According to TASK on r2SCAN geometries, aluminum-doped 4H-SiC (P6_3mc) containing 3.0×10²¹ cm⁻³ of substitutional Al_C (6.25% of that sublattice) (periodic neutral impurity centers of 3m symmetry, hexagonal site with a first shell of 4 Si, pristine r2SCAN lattice vectors, non-SOC calculation) (remark: not checked against measurements; another form is close in energy, and other methods may prefer it) has a calculated mean energy of the lowest majority-spin impurity band in the gap (above the valence band edge) of 0.46 eV, a calculated bottom of the lowest majority-spin impurity band in the gap (above the valence band edge) of -0.31 eV, a calculated top of the lowest majority-spin impurity band in the gap (above the valence band edge) of 1.15 eV, a filling of the lowest majority-spin impurity band in the gap of 100 %, a share on Al of the lowest majority-spin impurity band in the gap of 20 % and a share on Al's neighbors of the lowest majority-spin impurity band in the gap of 34 %. According to ωB97X-D3(BJ), the gas-phase reaction MoF6 + Si(NH2)(OSiH3)3 → Mo(NHSi(OSiH3)3)F5 + HF (second reactant: a molecular model of an amino group on oxide; surface modeled: silicon oxynitride) has a Mo-N distance (new bond in the first product) of 1.89 Å, a Mo-N Mayer bond order (new bond in the first product) of 1.31, a Hirshfeld charge on the Mo in the first product of 1.08 e, a H-F distance (new bond in the second product) of 0.93 Å and a H-F Mayer bond order (new bond in the second product) of 0.97. At the CCSD(T)//PBE0-D3(BJ) level, the gas-phase reaction WF2 → WF + F (remark: spin-orbit coupling is treated only roughly; a ground state's spin is unsure) shows a bond dissociation enthalpy at 298 K of 600.0 kJ/mol. At the ωB97M-V//ωB97X-D3(BJ) level, gaseous BH(OSiMe3) (name: hydrido(trimethylsiloxo)boron) (remark: not checked against measurements) shows an adiabatic electron affinity (the anion is rearranged) of 1.32 eV. According to PBEsol, randomly distributed substitutional H on C sites in TiC in Fm3̄m, #225 (C-site fraction 12%, overall site fraction 5.8/100) has a root-mean-square displacement of the atoms from their lattice sites of 0.06 Å and a largest principal strain against the perfect crystal at equal volume (in any cell, uncertain by up to 2 points) of 0.2 %. At the scalar-relativistic LDA level, the isolated neutral Ne–Ca diatomic system (zero of energy at infinitely separated atoms, lowest electronic state obtained) (remark: not checked against measurements) shows an interaction energy (0.9 Å apart) of 69.02 eV, an interaction energy (1 Å apart) of 47.30 eV, an interaction energy (1.1 Å apart) of 32.50 eV, an interaction energy (1.2 Å apart) of 21.90 eV, an interaction energy (1.3 Å apart) of 14.42 eV and an interaction energy (1.4 Å apart) of 9.321 eV. At the r2SCAN level, rock salt-type AlN:Zn,Hf (12.5% Zn, 12.5% Hf, relative to all cations) (0 GPa, Al₃₆Zn₆Hf₆N₄₈ quasirandom supercell, single configuration) (remark: not checked against measurements) shows a lattice constant a of 4.167 Å. At the ωB97M-V//ωB97X-D3(BJ) level, dissociative electron capture by gaseous TiOF₂ to give TiF₂ + O⁻ (remark: not checked against measurements; unsure, as CCSD(T) disagrees) shows a thermochemical threshold energy at 0 K of 5.03 eV.